DFT results

At the r²SCAN + a Boltzmann size-effect model level, MnP-type PdSi (J ⟂ [100] within the (010) surface plane, single crystal, Fuchs-Sondheimer-type diffuse surfaces with p = 0) (remark: not checked against measurements; its bulk resistivity comes from a calculation that missed its lab check) shows an electrical resistivity at T = 295 K for a square cross-section interconnect line with 5 nm width of 35.8 micro-ohm cm, an electrical resistivity at T = 295 K for a square cross-section interconnect line with 10 nm width of 26.9 micro-ohm cm and an electrical resistivity at T = 295 K for a square cross-section interconnect line with 20 nm width of 21.9 micro-ohm cm.
At the r2SCAN level, Li migration by the vacancy mechanism in Al3Sc [Pm-3m] (on Al's site, paired with a vacancy of Al) (remark: this method missed its lab check) shows a Q at fixed vacancy concentration of 1.18 eV.
According to transition-state theory on rev-vdW-DF2//r²SCAN+rVV10, the reaction Mo(PhEt)2 → C16H19Mo* + H* (by C-H scission; Mo(PhEt)2 = bis(ethylbenzene)molybdenum) at a full inhibitor layer of 3-hexyne (bound by hexyne → C6H9* + ½ H2; 3.4 per nm²) on pristine W(110) (1.48 nm² periodic slab, gas held at 10 Pa) (remark: not checked against measurements; a structure isn't fully relaxed; with estimated vibrations) has a log10 γ (γ = reaction probability per collision) at 250 °C of -17.0.
At the r2SCAN level, interstitial N in β-Si3N4 (charge state +1, at the N site with 3 Si neighbors at 1.73 Å) (remark: such values missed their lab check) shows a N 1s core-electron binding energy shift ΔCEBE referenced to defect-free bulk (initial-state model, mean of 2 atoms at a distance of 2.9 Å from the defect centre) of 0.79 eV, an initial-state N 1s core-level binding-energy shift relative to the perfect crystal (single atom 3.3 Å from the defect center, lower value of the 2 inequivalent sites at that distance) of 0.12 eV, a N 1s BE shift vs. defect-free bulk in the initial-state approximation (single atom 3.3 Å from the defect centre, higher-valued of 2 environments at this distance) of 0.84 eV and a N 1s core-electron binding energy shift ΔCEBE referenced to defect-free bulk (initial-state model, mean of 2 atoms at a distance of 3.6 Å from the defect centre) of 0.85 eV.
At the PBE0-D3(BJ)//ωB97X-D3(BJ) level, gaseous RuCl2(CO)4 (name: tetracarbonyldichlororuthenium) (remark: not checked against measurements) shows a VIE of 9.43 eV, an adiabatic ionisation potential (AIP) of 9.09 eV, a vertical first electron affinity of 0.95 eV, an adiabatic electron affinity (anion is a weakly bound complex of fragments) of 1.74 eV and a vertical detachment energy (VDE) of the anion as a loosely bound fragment complex of 3.26 eV.
According to r²SCAN+rVV10 with HSE06 band edges, B substituting for Se in 2H-WSe2 (atoms exchanged with reservoirs of the pure elements) (remark: not checked against measurements) has a defect formation energy at mid-gap of 3.07 eV and a thermodynamically stable charge state at EF = E_VBM + Eg/2 of -1 e.
At the a collision-limit estimate on r²SCAN-D4//PBE0-D3(BJ) with Lindemann falloff level, the gas-phase reaction SiI2 → SiI + I (remark: not checked against measurements) shows a lg(k_upper / s⁻¹) at 300 °C, 100 Pa of N2 of -14.7.
According to HSE06, Zn on Mo's site in 3R-MoS2 [R3m] (with the pure elements as reservoirs) (remark: a hybrid suits this metal reservoir poorly; not checked against measurements) has a defect formation energy at mid-gap of 5.12 eV, a thermodynamically stable charge state at EF = E_VBM + Eg/2 of -1 e, a formation energy at the VBM for charge state 0 of 5.61 eV, a formation energy at the VBM for charge state -1 of 5.79 eV, a formation energy at the VBM for charge state -2 of 6.64 eV and a formation energy at the VBM for charge state -3 of 7.94 eV.
At the ωB97X-D3(BJ) level, the gas-phase abstraction reaction of H atoms with Al(CH3)2Cl to give Al(CH3)2 and HCl shows a q_Al (Hirshfeld, product 1) of 0.37 e, a newly formed H–Cl bond distance in product 2 of 1.28 Å and a H–Cl Mayer bond order in the second product (new bond) of 0.99.
At the PBE0-D3(BJ)//ωB97X-D3(BJ) level, the gas-phase dissociative electron attachment e⁻ + SnClBr3 → SnBr3⁻ + Cl (remark: not checked against measurements) shows a thermodynamic energy threshold E_thr at 0 K of -0.51 eV.
At the ωB97X-D3(BJ) level, gaseous Bi(NH2)⁺ (doublet, cation of: amidobismuth) shows a Bi–N distance of 2.008 Å.
According to r2SCAN, interstitial Lu in LuSi [Cmcm, orthorhombic] (remark: not checked against measurements; its lowest form is Lu on Si's site plus Si interstitial) has a migration volume along a of 7.2 Å^3, an effective attempt frequency ν* from the Vineyard formula, a direction of 2.7 THz and a magnitude of the imaginary frequency at the saddle point for migration along a of 1.0 THz.